{"compound": "zinc-blende titanium monocarbide (110)", "system": "10.0-Å-thick slab", "method": "LDA", "electron affinity (EA) [eV]": 3.7}
{"compound": "HfTi3Si4", "space_group": "Pm", "system": "Al substituting for Si (site 1 of 4), 25% Al", "method": "PBEsol", "mean density of states in a window of roughly ±0.4 eV centred on E_F [states/eV per atom]": 0.496}